Calculated properties

compound & system & method & remark & distance from the Ta atom to its nearest neighbour, Ge (charge +1) [Å] & displacement of the Ta atom from the lattice site (charge +1) [Å] \\
\hline
alpha-Ge & Ta substitutional & HSE06 hybrid DFT & this charge state isn't settled & 2.62 & 2.20 \\